First-principles data

OH-terminated amorphous SiO2 (4.1 OH nm⁻²), MoOCl4 adsorbed on a full inhibitor layer of (dimethylamino)trimethylsilane (bound by SiMe3(NMe2) + H* → SiC3H9* + C2H7N; 2.8 per nm²), surface cell area 1.45 nm², p = 10 Pa / transition-state theory on optB88-vdW//r²SCAN+rVV10 (remark: not checked against measurements; one patch of a glass that a learned potential made; the slab has a lower form; with estimated vibrations) / log10 of the fractional coverage of physisorbed or chemisorbed intact molecules in equilibrium with the gas at 400 °C, not counting reactions -8.5
gaseous MnI(CO), name: carbonyliodomanganese / PBE0-D3(BJ)//ωB97X-D3(BJ) (remark: not checked against measurements) / vertical IE 7.56 eV / adiabatic ionisation potential (AIP) 7.16 eV / adiabatic electron affinity EA_ad 1.37 eV
interstitial hydrogen in amorphous indium gallium zinc oxide (In:Ga:Zn = 1:1:2), 162-atom model no. 2 / r²SCAN + transition-state theory (remark: a learned potential made the glass; not checked against measurements) / ratio of proton to deuteron diffusivity at 100 °C 1.5 / ratio of proton to deuteron diffusivity at 200 °C 1.5 / ratio of proton to deuteron diffusivity at 300 °C 1.5 / ratio of proton to deuteron diffusivity at 400 °C 1.4
bare Mo(110) versus α-cristobalite SiO2(101) with 4.9 Cl per nm², initial uptake of Mo(CO)6 with no inhibitor, precursor supplied at 10 Pa / transition-state theory on r²SCAN+rVV10 (no better than guessing on published processes) (remark: this method missed its lab check on sticking probabilities; first steps on ideal surfaces, not a film's selectivity; this approach missed its lab check on selectivity; uptake on Mo(110) may be too high) / log10 of the uptake rate on Mo(110) over that on chlorinated cristobalite (150 °C) 16.4 / log10 of the uptake rate on Mo(110) over that on chlorinated cristobalite (250 °C) 13.8 / log10 of the uptake rate on Mo(110) over that on chlorinated cristobalite (350 °C) 12.0
gas-phase bond cleavage in GaH(OH)⁻ yielding Ga(OH) + H⁻ / ωB97M-V//ωB97X-D3(BJ) (remark: not checked against measurements) / dissociation energy at 0 K 1.67 eV
amorphous MoO3 with 4.1 OH/nm² (model of the native oxide on Mo), reaction [C2H3O2]* + HfCl4 → Cl* + [C2H3O2]HfCl3* at a full inhibitor layer of acetic acid (bound by AcOH + OH* → C2H3O2* + H2O; 4.1 per nm²), surface cell area 1.46 nm², p = 10 Pa / transition-state theory on HSE06-D3(BJ)//r²SCAN+rVV10 (remark: not checked against measurements; a lower path may exist; a structure isn't fully relaxed; a surface atom is drawn up, over an unknown barrier; from a constrained structure, not a true saddle; in the adsorbed product the ligand only bridges to the surface; one patch of a glass that a learned potential made; other bonds change too; the reference layer relaxed to a lower form; with estimated vibrations) / log10 of the back-reaction rate constant in s⁻¹ at 250 °C 7.6
amorphous-phase InGaZnO4, O atom (bonded to 2 In, 1 Ga and 1 Zn; 3.47 Å from the defect) at an O vacancy (charge +2; the missing O was bonded to 1 In and 3 Zn; nearest metals Zn at 2.0 Å, Zn at 2.1 Å, In at 2.3 Å, Zn at 2.6 Å and In at 3.2 Å) / LAK on r²SCAN geometries (remark: such values missed their lab check; a learned potential made the glass) / oxygen-17 quadrupolar coupling C_Q -1.50 MHz
reaction step from IrCl3* and Si(CH3)3* to IrCl2* and SiCl(CH3)3* on the Ir(111) facet / rev-vdW-DF2 / Ir-Cl separation at the saddle point for the dissociating bond 3.68 Å / d_TS(Cl-Si), forming bond 2.50 Å / rigid-slab imaginary frequency at the first-order saddle point, given as a positive number 141 cm-1 / q_ads(TS), net Bader charge -0.34 e / zero-point vibrational energy correction to the forward reaction barrier -0.01 eV
amorphous oxide of Ga and Zn in the atomic ratio 1:5, O atom (bonded to 1 Ga and 3 Zn; 3.18 Å from the defect) at an O vacancy holding one H (charge -1; as H on metal; the missing O was bonded to 4 Zn; nearest metals Zn at 1.8 Å, Zn at 1.8 Å, Zn at 2.2 Å, Zn at 2.7 Å and Zn at 3.3 Å) / HSE06 on r²SCAN geometries (remark: such values missed their lab check; a learned potential made the glass; metals trap two of the electrons, and in HSE06 such forms are almost never as stable as charge +1) / oxygen-17 quadrupolar coupling C_Q 3.45 MHz
Lu-doped wurtzite AlN with Lu on 8.33% of cation sites, (0001) thin film, in-plane biaxial strain -2%, one Al44Lu4N48 quasirandom supercell, homogeneous ferroelectric switching along the path through the planar h-BN-like configuration / DFT-r2SCAN (remark: not checked against measurements) / ferroelectric switching barrier 569.1 meV per formula unit / end-point energy difference of the switching path (final minus initial) at fixed dopant arrangement 0.3 meV per formula unit / switched charge density along c divided by two (P_s) 138.0 μC/cm²
reaction Ni(acac)2* → Ni(CH3C(O)CC(CH3)O)(acac)* + H* on Al/Ni-terminated NiAl(110) precovered with 12.2 Al per nm², 1.64 nm² cell, acac: acetylacetonate / RPBE//rev-vdW-DF2 (remark: it binds differently on the clean surface) / difference in gas-referenced transition-state energy between the covered and clean surfaces (covered − clean) -0.99 eV
Ca-substituted perovskite SrTiO3 (4 Ca on Sr sites per 8 formula units), one quasi-random cell, (001) film at +1% biaxial strain, space group Pm, pseudocubic axes a ≤ b, single domain at 0 K and fixed strain / DFT-PBEsol (remark: the same calculation in r2SCAN+rVV10 missed its lab check; the perovskite cell's tilts and polarity may come from its cation order; for one orientation of the dopants; the cell is polar, so this may be a frozen ferroelectric's response; omits the quantum motion that keeps real SrTiO3 non-polar) / effective out-of-plane k value over ±1 MV/cm 93.9 / change in out-of-plane polarization from 0 to 1 MV/cm 8.23 μC/cm² / energy density ∫E dP on charging to 1 MV/cm along the surface normal 4.09 J/cm³
β-ZrF4(100) with one added ZrF4 unit, reaction Zr* + 4 F* + Zn(C2H5)2(g) → ZrF3(C2H5)(g) + ZnF(C2H5)(g) at the added Zr atom (originally bonded to 6 F), 1.54 nm² cell / RPBE//r²SCAN+rVV10 (remark: r2SCAN+rVV10 missed its lab check on which materials etch) / overall reaction energy, normalized per atom removed 0.93 eV
amorphous Si3N4 with 4.3 NH2 and 4.3 NH per nm², reaction [C2H4S2]H* + MoCl5 → [C2H4S2]MoCl4* + HCl at a full inhibitor layer of 1,2-ethanedithiol (bound by ethanedithiol + NH2* → C2H5S2* + NH3; 3.4 per nm²), less one molecule per cell,, 1.16 nm² cell, gas at 10 Pa / transition-state theory on r²SCAN+rVV10 (remark: not checked against measurements; its edge-sharing tetrahedra may be unusually reactive; one patch of a glass that a learned potential made; the reference layer relaxed to a lower form; the slab has a lower form; with estimated vibrations) / Arrhenius activation energy of the reaction from the adsorbed state at 400 °C 0.74 eV / log10 A (s⁻¹), reaction from the adsorbed state, 400 °C 13.2 / common logarithm of the forward reaction rate coefficient (per second, from the adsorbed state) at 400 °C 7.6 / log10 of the back-reaction rate constant in s⁻¹ at 400 °C 10.2 / log10 of the reaction probability at 400 °C -0.6
a free-standing (101) film of 6 cation layers cut from rutile (P42/mnm) TiO2, at +2% biaxial strain, bare / r²SCAN on r²SCAN+rVV10 geometries (remark: not checked against measurements) / surface energy γ (mean of both faces, relative to the equally strained crystal) 1.18 J/m² / abs(E_vac(top face) − E_vac(bottom face)) 0.01 eV
HfO2:Zr in the polar orthorhombic phase at 50% cation substitution, the dopants filling adjacent (010) cation planes in turn, Hf16Zr16O64 cell at zero stress, coherent polarization reversal in which polar layers become spacers and vice versa / r²SCAN+rVV10 / mean anion–cation relative displacement 0.574 Å / effective charge of an anion over its travel -1.96 e
gas-phase fragmentation of the As2H4⁻ anion to AsH2AsH⁻ and atomic hydrogen, parent molecule: diarsane / ωB97M-V//ωB97X-D3(BJ) (remark: not checked against measurements) / dissociation energy at 0 K 1.58 eV
CF3⁺ + O + 2e⁻ channel in electron ionization of gaseous CF3O, parent molecule: trifluoromethoxy radical / B2GP-PLYP-D3(BJ)//ωB97X-D3(BJ) (remark: not checked against measurements) / thermochemical threshold at 0 K 13.12 eV
gas-phase addition pathway from VOCl3 + BH3 to VH(BH2O)Cl3 / PW6B95-D3(BJ)//ωB97X-D3(BJ) (remark: not checked against measurements) / molar reaction enthalpy Δ_rH at T = 298 K -35.8 kJ/mol
bare Ru(0001), surface Ru atom (bonded to 9 Ru, and to C of the adsorbate; 0.1 Å above the adsorbate-free surface's top heavy atom) beside intact adsorbed hexafluoroacetylacetone (enol), coverage 0.99 per nm² / r²SCAN+rVV10 / minimum Ru–Ru bond length 2.61 Å / max. Ru-Ru bond distance 2.77 Å / surface–adsorbate Ru–C bond length 2.19 Å
δ-ZrH2 [Fm-3m], r2SCAN structure / r²SCAN + Boltzmann transport with a constant mean free path (remark: this method missed its lab check; the lattice has imaginary phonons at 295 K in one or more functionals) / ordinary Hall coefficient for ω_cτ ≪ 1 at 295 K (R_H < 0 for electrons) -1.43 ×10⁻¹⁰ m³/C
aqueous [Mg(NH2OH)(OH)(H2O)4]⁺, octahedral, singlet, ligand bound by 1 amine N, protonated at O on N; ligand, in any protonation state: hydroxylamine / ωB97M-V/SMD//B3LYP-D4 with no outer waters / Wiberg index of the magnesium–amine nitrogen bond 0.10 / Wiberg bond index (WBI) between Mg and the hydroxo ligand 0.13 / min. Mg–O(aqua) Wiberg bond order (WBO) 0.08 / largest Mg–water Wiberg bond order 0.09
Si2N2O on (001)-oriented Si, Si atom (bonded to 1 O at 1.66 Å, 1 N at 1.80 Å and 2 Si at 2.37 to 2.45 Å; 0.8 Å into the Si from the interface) in a stack / r²SCAN ΔSCF on HSE06 geometries (remark: atoms' shifts narrowly missed their lab check; one small model of the interface; the frozen core made Si's shifts 12% too large in test molecules) / Si 2p core-level shift with respect to the mean binding energy in the silicon interior 1.98 eV
In-Ga-Zn oxide (amorphous, 4:2:3 metal atomic ratio), O atom (neighbours Zn at 1.88 Å (which has 4 O), In at 2.05 Å (4 O), In at 2.17 Å (6 O); 2.76 Å from the defect) at interstitial H (charge -1; as H on metal; nearest metals In at 2.0 Å, In at 2.0 Å, In at 2.3 Å, Zn at 3.0 Å and Zn at 3.0 Å) / HSE06 on r²SCAN geometries (remark: such values missed their lab check; a learned potential made the glass; usually not the lowest form at this charge; includes a lasting rearrangement of the glass) / oxygen-17 quadrupolar coupling C_Q 3.59 MHz / asymmetry η_Q of the quadrupole coupling tensor 0.29